According to HSE06, CsVP2 (cesium vanadium phosphide) (space group Fd-3m) has a formation energy of -0.4 eV/atom. At the HSE06 level, intermetallic ZrHfAg (space group P4/nmm) shows a formation energy of 0.0 eV/atom. At the RPA@r2SCAN level, SrCO3 (space group R3m) shows a formation energy of -2.4 eV/atom. Experimentally, SrCO3 (amorphous) has a formation enthalpy of -281.17 kcal/mol. At the PET-MAD-S 1.6 (machine-learned potential) level, Au2ZnSnS3Te (space group Cm) shows a formation energy of -0.3 eV/atom. At the LDA level, GeSi6C (space group P3m1) shows a formation energy of 0.3 eV/atom. At the PBEsol level, intermetallic TiPtAg (space group P4/nmm) shows a formation energy of -0.5 eV/atom. At the PET-OMat-S (machine-learned potential) level, Sc2GaP (scandium gallium phosphide) (space group Cmcm) shows a formation energy of -1.0 eV/atom. According to PBEsol, Ga5Al3N8 (space group P3m1) has a formation energy of -0.9 eV/atom. According to AM05, MgHgZn2Se4 (magnesium mercury zinc selenide) (space group P3m1) has a formation energy of -0.7 eV/atom. According to mBEEF, SrZn4Si3 (strontium zinc silicide) (space group P4/mmm) (remark: doubtful: it includes the strain energy of another functional's geometry) has a formation energy of -0.1 eV/atom. According to PET-OMat-S (machine-learned potential), intermetallic Fe8Co2InSn (space group I4/mmm) has a formation energy of 0.1 eV/atom. According to MACE-MPA-0 (machine-learned potential), intermetallic Rh2Cu3 (space group R-3m) has a formation energy of 0.2 eV/atom.